First-principles data

* monoclinic GaIn3N2Sb2 (space group No. 6), +1.2% strain applied along the [001] axis: r2SCAN energy relative to the unstrained structure 0.523 meV atom⁻¹, uniaxial stress (tension positive) 0.584 GPa
* TaNbSi3C5 (space group P3m1), +1% uniaxial strain along [1-100]: SevenNet-0 (machine-learned potential) energy relative to the unstrained structure 0.785 meV atom⁻¹, uniaxial stress (tension positive) 2.150 GPa
* trigonal V2TiSi2C5 (space group No. 156), under biaxial strain of +1% in the (0001) plane, other dimensions fixed: r2SCAN energy relative to the unstrained structure 3.345 meV atom⁻¹, average in-plane stress (tensile positive) 4.787 GPa
* In5GaAs2Sb4 (space group Pm), +1% uniaxial strain along [010], other dimensions held: r2SCAN energy relative to the unstrained structure 0.785 meV atom⁻¹, uniaxial stress (tension positive) 0.927 GPa
* rhombohedral GaCoF6 (space group No. 148), +1.5% axial strain along [0001] at fixed cross-section: CHGNet 0.3.0 (machine-learned potential) energy relative to the unstrained structure 0.586 meV atom⁻¹, uniaxial stress (tension positive) 0.988 GPa
* rhombohedral vanadium(III) oxide, -0.5% isotropic strain within the (11-20) plane: PBEsol (remark: doubtful) energy relative to the unstrained structure 0.709 meV atom⁻¹, average in-plane stress (tensile positive) -2.092 GPa
* tetragonal sodium bismuth sulfide (space group No. 141), +0.5% strain applied along the [110] axis: r2SCAN energy relative to the unstrained structure 0.115 meV atom⁻¹, uniaxial stress (tension positive) 0.382 GPa
* monoclinic Sn6S2PoTe3 (space group No. 12), +2.25% axial strain along [010] at fixed cross-section: PBEsol energy relative to the unstrained structure 3.590 meV atom⁻¹, uniaxial stress (tension positive) 1.730 GPa
* monoclinic ordered Zr0.5Ti0.5O2 (space group No. 13), under biaxial strain of -3% in the (010) plane, other dimensions fixed: SevenNet-l3i5 (machine-learned potential) energy relative to the unstrained structure 32.76 meV atom⁻¹, average in-plane stress (tensile positive) -16.77 GPa
* monoclinic ordered GaSb0.25As0.75 (space group No. 8), +3% axial strain along [001] at fixed cross-section: r2SCAN energy relative to the unstrained structure 8.195 meV atom⁻¹, uniaxial stress (tension positive) 3.480 GPa
* trigonal AgCu8 (space group No. 162), +0.5% strain applied along the [1-100] axis: r2SCAN energy relative to the unstrained structure 0.119 meV atom⁻¹, uniaxial stress (tension positive) 0.829 GPa
* double perovskite MgLa2GeO6, -2% isotropic strain within the (0001) plane: PBEsol energy relative to the unstrained structure 10.68 meV atom⁻¹, average in-plane stress (tensile positive) -7.249 GPa
* Ti4MoCu3 (space group P4/mmm), -2.4% uniaxial strain along [100], other dimensions held: MACE-MPA-0 (machine-learned potential) energy relative to the unstrained structure 4.871 meV atom⁻¹, uniaxial stress (tension positive) -4.357 GPa
* triclinic Pt6Cu8SnPb (space group No. 2), under biaxial strain of -1.5% in the (001) plane, other dimensions fixed: PET-OMat-S (machine-learned potential) energy relative to the unstrained structure 7.294 meV atom⁻¹, average in-plane stress (tensile positive) -5.521 GPa
* trigonal TaW4MoAs6 (space group No. 156), -0.8% strain applied along the [0001] axis: SevenNet-0 (machine-learned potential) energy relative to the unstrained structure 0.736 meV atom⁻¹, uniaxial stress (tension positive) -1.452 GPa
* orthorhombic WMo11 (space group No. 71), shear strain of +5.4% between the [001] and [010] directions: EAM (force field) energy relative to the unstrained structure 16.76 meV atom⁻¹, shear stress component 6.388 GPa
* tetragonal ordered Ga0.6Al0.4As (space group No. 119), +1.5% strain applied along the [100] axis: GFN1-xTB (tight binding) energy relative to the unstrained structure 1.171 meV atom⁻¹, uniaxial stress (tension positive) 1.069 GPa
* tetragonal Cs2PdHgBr6 (space group No. 139), -3% axial strain along [100] at fixed cross-section: r2SCAN energy relative to the unstrained structure 3.058 meV atom⁻¹, uniaxial stress (tension positive) -0.900 GPa
* monoclinic BiSb3S2Se2Te2 (space group No. 6), -3.6% axial strain along [100] at fixed cross-section: r2SCAN+D3(BJ) energy relative to the unstrained structure 9.624 meV atom⁻¹, uniaxial stress (tension positive) -2.997 GPa
* WFe2Ni (space group P4/mmm), +1.6% biaxial strain in the (001) plane: PET-OMat-S (machine-learned potential) energy relative to the unstrained structure 4.338 meV atom⁻¹, average in-plane stress (tensile positive) 3.366 GPa
* rhombohedral In2GaAlP4 (space group No. 160), +0.8% isotropic strain within the (0001) plane: GFN1-xTB (tight binding) energy relative to the unstrained structure 1.187 meV atom⁻¹, average in-plane stress (tensile positive) 1.018 GPa
* trigonal PbHg3SSe3 (space group No. 156), -1.5% isotropic strain within the (0001) plane: vdW-DF3-opt2 energy relative to the unstrained structure 2.771 meV atom⁻¹, average in-plane stress (tensile positive) -0.936 GPa
* monoclinic Ga3Al5PAs7 (space group No. 6), +1.6% strain applied along the [001] axis: GFN1-xTB (tight binding) energy relative to the unstrained structure 1.659 meV atom⁻¹, uniaxial stress (tension positive) 1.479 GPa
* orthorhombic Sc6IrCo5 (space group No. 65), +3% strain applied along the [001] axis: r2SCAN (remark: doubtful) energy relative to the unstrained structure 7.436 meV atom⁻¹, uniaxial stress (tension positive) 4.917 GPa
* β-cristobalite SiO2 (space group I-42d), +4.5% shear strain between [100] and [001]: r2SCAN energy relative to the unstrained structure 2.587 meV atom⁻¹, shear stress component 1.231 GPa
* orthorhombic scandium(III) selenide (space group No. 70), +1% isotropic strain within the (001) plane: r2SCAN energy relative to the unstrained structure 1.513 meV atom⁻¹, average in-plane stress (tensile positive) 1.068 GPa
* rhombohedral SrPd4O8 (space group No. 166), +3% isotropic strain within the (0001) plane: PBEsol energy relative to the unstrained structure 16.74 meV atom⁻¹, average in-plane stress (tensile positive) 5.967 GPa
* tetragonal NpRh2Ge2 (space group No. 139), +1.5% isotropic strain within the (110) plane: CHGNet 0.3.0 (machine-learned potential) energy relative to the unstrained structure 3.387 meV atom⁻¹, average in-plane stress (tensile positive) 1.891 GPa
* scheelite-type barium tungstate, +1% isotropic strain within the (100) plane: SevenNet-0 (machine-learned potential) energy relative to the unstrained structure 0.728 meV atom⁻¹, average in-plane stress (tensile positive) 0.663 GPa
* orthorhombic Li2Ba2BiSb (space group No. 74), -1% isotropic strain within the (001) plane: r2SCAN energy relative to the unstrained structure 1.435 meV atom⁻¹, average in-plane stress (tensile positive) -0.629 GPa
* monoclinic C5H4F2OS2 (space group No. 15), +1.5% isotropic strain within the (100) plane: r2SCAN+D3(BJ) energy relative to the unstrained structure 0.470 meV atom⁻¹, average in-plane stress (tensile positive) 0.367 GPa
* cubic platinum pernitride (space group No. 205), -1.6% isotropic strain within the (001) plane: PET-MAD-S 1.6 (machine-learned potential) energy relative to the unstrained structure 12.04 meV atom⁻¹, average in-plane stress (tensile positive) -13.37 GPa